First-principles data

Zr substituting for Al at the Σ9 (221)[1-10] symmetric tilt grain boundary in CsCl-type NiAl, solute concentration at the boundary of 1 atom/0.74 nm²
functional: r2SCAN
remark: not checked against measurements
E$_{seg}$ at the most stable segregation site, relative to a substitutional site in bulk NiAl (negative if bound): -1.17 eV